Computed values

LAK on r²SCAN geometries run on amorphous In-Zn oxide (In:Zn = 5:1), In atom (bonded to 6 O; 3.84 Å from the defect) at an O vacancy holding one H (charge -1; as H on metal; the missing O was bonded to 3 In; nearest metals In at 1.7 Å, In at 1.9 Å, In at 2.3 Å, Zn at 3.0 Å and In at 3.8 Å) (remark: such values missed their lab check, which had only other elements; a learned potential made the glass; it may ionize in a larger cell; metals trap two of the electrons, and in HSE06 such forms are almost never as stable as charge +1) finished: ¹¹⁵In NQCC (C_Q) = -160 MHz
r²SCAN run on amorphous In-Ga-Zn-O (In:Ga:Zn = 1:4:1), O atom (bonded to 1 In and 2 Ga at 1.81 to 2.12 Å), pristine structure from quench run 8 (remark: such values missed their lab check; a learned potential made the glass) finished: electric quadrupole coupling constant C_Q of the O-17 nucleus = 5.25 MHz, electric field gradient asymmetry parameter = 0.56
r²SCAN ΔSCF on r²SCAN+rVV10 geometries run on clean C54-TiSi2(001), Zr atom (in C9H17N2Zr; bonded to 2 N and 5 C, and to 2 Si and Ti of the surface) of reacted ZrCp(NMe2)3 (split into C9H17N2Zr (on Si and Ti) and C2H6N (on Ti)), surface concentration Γ = 0.64 nm⁻² (remark: not checked against measurements; the thin slab distorts; the surface is metastable, as it has a lower form; other products may be lower; less sure for a transition metal in a compound) finished: core-level Zr 3d5/2 binding-energy shift (relative to Zr bonded to 3 N and 5 C in gaseous ZrCp(NMe2)3, after adding the adsorbate-free surface's work function) = -1.60 eV, initial-state part of the Zr 3d5/2 shift (relative to Zr bonded to 3 N and 5 C in gaseous ZrCp(NMe2)3, after adding the adsorbate-free surface's work function) = 1.07 eV, final-state (screening) part of the Zr 3d5/2 shift (relative to Zr bonded to 3 N and 5 C in gaseous ZrCp(NMe2)3, after adding the adsorbate-free surface's work function) = -2.67 eV
r²SCAN molecular dynamics run on O-substituted TiN(100) (5.6 O per nm² on N sites), initially bare, recoil ejection of TiO from the surface, collective outward-normal kick to TiO including bridging ligands, 3 Ti-N, 1 Ti-O and 4 O-Ti surface bonds, Ti 0.27 Å below the highest atom, 0.71 nm² cell, 0 K (remark: not checked against measurements) finished: estimated residual outward kinetic energy of TiO after escape, for a recoil energy of 11.17 eV = 0.59 eV, estimated residual outward kinetic energy of TiO after escape, for a recoil energy of 11.83 eV = 1.43 eV, estimated residual outward kinetic energy of TiO after escape, for a recoil energy of 13.27 eV = 2.97 eV, estimated residual outward kinetic energy of TiO after escape, for a recoil energy of 16.7 eV = 6.43 eV
binary-encounter-Bethe (BEB) theory on G0W0 levels//ωB97X-D3(BJ) run on gaseous Sb(NMe2)3, name: tris(dimethylamido)antimony (remark: not checked against measurements) finished: position of the maximum in the electron ionisation cross-section = 70 eV
r²SCAN+rVV10 run on amorphous phase of GeSe, reaction Ge-Ge + NH3 → Ge-NH2 + H-Ge of one molecule with one Ge-Ge bond, products, typical 2.64 Å Ge–Ge bond, attacked Ge bonded to 2 Se and 1 Ge, the Ge that leaves bonded to 2 Se and 2 Ge at 109°, 111° and 131° to the bond (remark: a learned potential made the glass; other bonds change too) finished: distance between the attacked and leaving Ge atoms = 3.42 Å, interatomic distance from the attacked Ge center to the N of the reacting molecule = 1.81 Å, r(N_mol···H_transferred) = 2.80 Å, distance between the leaving Ge and the transferred H = 1.96 Å
PBEsol ΔSCF on r²SCAN+rVV10 geometries run on bare cubic TaN(100), distorted, F atom (bonded to Ta of the surface; F-surface Ta 1.91 Å; one of 3 alike) of reacted hexafluorobutadiene (split into C4F2 (on N and Ta) and 4 × F (on Ta)), coverage 0.65 per nm² (remark: not checked against measurements; the thin slab distorts; the surface is metastable, as it has a lower form; the slab is probably too thin, so it may be 0.4 eV off; other products may be lower) finished: ΔEB(F 1s) + Φ(adsorbate-free surface), relative to the average over 6 F bonded to C in gaseous C4F6 = -6.73 eV
PBEsol run on α-cristobalite SiO2(101) with 4.9 NH2 per nm², band of the Si-N stretch of NH2 bonded to Hf and Si (one mode per cell) at the reacting site after the step N-H* + Hf(NEtMe)4 → N-Hf(NEtMe)3* + HNEtMe, 1.6 nm² cell (remark: one of several forms of this termination; the product may have lower forms) finished: bond length averaged over the stretching bonds = 1.760 Å
HSE06 run on 4H-silicon carbide, Rh interstitial (Rh_i), 4H polytype, charge +1, spin 1, about C3v symmetry, nucleus: Si with 4 C at 1.85 to 1.88 Å, 4.0 Å from the atom with the most spin, mean of 3 alike (remark: the ground state is unsure; the isotropic part lacks core polarization) finished: A_iso(²⁹Si) = -29.2 MHz, axial component b of the ²⁹Si hyperfine tensor (A∥ = a + 2b) = -3.37 MHz
LAK with a full core hole on r²SCAN geometries run on gallium zinc oxide (amorphous, 1 Ga per 1 Zn), O atom (neighbours Zn at 1.98 Å (which has 4 O), Zn at 1.98 Å (4 O), Zn at 2.01 Å (4 O), Zn at 2.03 Å (4 O); 2.69 Å from the defect) at an O vacancy (charge +2; the missing O was bonded to 1 Ga and 2 Zn; nearest metals Zn at 1.9 Å, Ga at 2.4 Å, Zn at 2.4 Å, Ga at 2.7 Å and Zn at 2.8 Å), 1 eV broadening, energies calibrated against the measured ZnO peak (remark: not checked against measurements; a learned potential made the glass) finished: peak absorption cross section at the oxygen K edge (1st peak out of 3) = 1.17 Mb, absolute height of the 2nd of 3 peaks in the oxygen K-edge absorption spectrum = 0.63 Mb, O K-edge XANES peak cross-section (peak 3 of 3) = 0.47 Mb
DD-PBE0 on HSE06 geometries run on beta-gallium oxide, vacancy–In defect pair (V_O–In_Ga), charge +1, spin 1/2, on the Ga site with 4 O at a mean 1.84 Å and the O site with 3 Ga at a mean 1.91 Å, about Cs symmetry, nucleus: Ga with 5 O at 1.90 to 2.03 Å, 3.31 Å from the atom with the most spin, mean of 2 alike (remark: this charge is never the stable one; the isotropic part lacks core polarization) finished: ⁶⁹Ga isotropic hyperfine coupling = 45.9 MHz, anisotropic part (A∥ − a_iso)/2 of the ⁶⁹Ga hyperfine interaction = 7.96 MHz
ωB97M-V//r²SCAN+rVV10 run on N2H4 adsorbed on bare GaN(10-10), coverage 1.01 per nm², intact (remark: not checked against measurements) finished: binding energy to the surface (negative if bound) = -2.08 eV
rev-vdW-DF2 + harmonic transition-state theory run on outward diffusion of O at the Ru(10-11) surface, the most weakly bound atom of an adsorbed layer of 15.1 O atoms/nm² (10 per cell), with the others left on the surface, from its most stable site up to 2.15 Å deep to that on the surface (remark: not checked against measurements; a lower route may have been missed; the highest saddle may be that of a move along the surface) finished: log₁₀(k/s⁻¹) at 200 °C = -0.3, log₁₀(k/s⁻¹) at 300 °C = 2.1, log₁₀(k/s⁻¹) at 400 °C = 3.8
one-shot HSE06 on r²SCAN+rVV10 orbitals and geometries run on freestanding anatase-phase (I41/amd) TiO2 nanosheet with (101) faces and 6 cation layers, (2×1) surface supercell, unpassivated, 2 Ga_Ti + 1 V_O per 39 Å², dopants in the top cation layer (remark: not checked against measurements; one-shot gaps come out too wide in this compound; the k-mesh can miss a band edge) finished: E_vac − E_CBM at the surface near the dopants = 3.80 eV, electron affinity Eea of the film face away from the dopants = 4.26 eV, calculated energy band gap (counting any surface states) = 4.14 eV
rev-vdW-DF2//r²SCAN+rVV10 run on GaF3(01-12) with one added GaF3 unit, ligand transfer F* + Hacac → acac* + HF, which hands acac to the added Ga atom (originally bonded to 6 F), 2.01 nm² cell (remark: not checked against measurements; the product has a lower form) finished: energy of reaction between the separated reactants and the separated products = -0.55 eV, ΔE_des of the gaseous product = 0.22 eV
DD-PBE0 on HSE06 geometries run on baddeleyite-type hafnium oxide, Ti–S defect pair (Ti_Hf–S_O), charge +1, spin 1/2, on the O site with 3 Hf at a mean 2.08 Å, about C1 symmetry, nucleus: O with 4 Hf at 2.15 to 2.26 Å, 2.89 Å from the atom with the most spin (remark: this charge is never the stable one) finished: isotropic hyperfine parameter a for ¹⁷O = -11.7 MHz, axial component of the ¹⁷O hyperfine tensor, (A∥ − A_iso)/2 = -5.81 MHz, e²qQ/h for ¹⁷O = -0.60 MHz, spin density integrated over the atom's Voronoi cell = 0.038 electrons
r²SCAN+rVV10 run on fluorinated rutile GeO2(110), with 5.6 terminal F and 5.6 bridging F per nm², after adsorbing 1.9 HF per nm², 1.07 nm² cell (remark: sensitive to the slab's thickness) finished: no. of broken back bonds (whole cell) = 0
transition-state theory with Eckart tunneling on r²SCAN-D4//ωB97X-D3(BJ) run on bimolecular gas-phase abstraction step Br + SiCl(CH3)3 → SiCl(CH2)(CH3)2 + HBr (remark: a lower saddle may exist) finished: log10(k∞/cm³ molecule⁻¹ s⁻¹) at 100 °C = -15.4, log10(k∞/cm³ molecule⁻¹ s⁻¹) at 200 °C = -14.5, log10(k∞/cm³ molecule⁻¹ s⁻¹) at 300 °C = -13.9, log10(k∞/cm³ molecule⁻¹ s⁻¹) at 400 °C = -13.5
r²SCAN run on amorphous In2O3, In atom (bonded to 6 O; 3.63 Å from the defect) at an O vacancy with one H 2.5 Å away (charge -1; as H on metal; the missing O was bonded to 3 In; the metals nearest to the vacant site are In at 1.7 Å, In at 2.0 Å, In at 2.5 Å, In at 3.3 Å and In at 4.0 Å) (remark: such values missed their lab check, which had only other elements; a learned potential made the glass; it may ionize in a larger cell; metals trap two of the electrons, and in HSE06 such forms are almost never as stable as charge +1) finished: ¹¹⁵In NQCC (C_Q) = -189 MHz, electric field gradient asymmetry parameter = 0.82
rev-vdW-DF2//r²SCAN+rVV10 run on slab of Si(110) whose top-layer atoms are each capped with one F, etch step (*Si)(*SiF)SiF2 + F2(g) → (*Si)SiF3 + *SiF2 (F2 breaking the Si-Si chain bond; once the site has reacted with 1 F2), simulation box with 1.25 nm² in-plane area (remark: r2SCAN+rVV10 missed its lab check on barriers; a lower path may exist; for an etchant aimed at that atom, though a free one may go elsewhere) finished: activation barrier relative to the adsorbed reactants = 0.01 eV, E(TS) − E(separated reactants) = -0.11 eV, largest energy rise from any state to a later one on the reaction profile (overall barrier) = 0.01 eV
ωB97M-V/C-PCM//B3LYP-D4 run on aqueous oxidation of the Si-H bond of Si(SiH3)(OH)2-H (a cluster model of silicon) by H2O2 with F⁻, 3 additional explicit water molecules, 1 M preassociated etchant, stepwise oxidation (remark: this method missed its lab check; probably too high, as this functional overestimates saddles with a long O-O bond) finished: Gibbs energy of TS II relative to the separated reactants, H–O bond formation, Si–H bond cleavage, O–O bond cleavage and 2 H transfers, 25 °C = 98.7 kJ mol⁻¹
HSE06+rVV10 on r²SCAN+rVV10 geometries run on single Ti atom on freestanding 1H-MoTe2 monolayer with one Te vacancy in the top Te layer, deposited from above, final relaxed position, 62 atoms in the periodic sheet finished: top filled electronic level, measured from the vacuum level on the side where the atom sits = -5.11 eV, energy of the lowest unoccupied state referenced to the atom-side vacuum level = -3.69 eV
DD-r²SCAN run on α-alumina in R-3c, Ge–C defect pair (Ge_Al–C_Al), lowest formation energy configuration for each q (remark: not checked against measurements) finished: charge-state +1 relaxation volume, Fermi level pinned to the valence band edge = -0.1 Å3, V_rel (q = +1, EF = CBM) = 8.0 Å3
PBEsol run on SrTiO3 perovskite with 2 Na on Sr sites and 1 oxygen vacancy per 8 f.u., zero-stress geometry in P1, lowest-energy atomic arrangement found, axes chosen so that apc ≤ bpc ≤ cpc (remark: not checked against measurements; its symmetry isn't settled; omits the quantum motion that keeps real SrTiO3 non-polar; includes local shifts around the defects) finished: mean Ti polar displacement along the a axis = 0.015 Å, average b-axis polar displacement of titanium atoms = 0.061 Å, mean Ti polar displacement along the c axis = 0.049 Å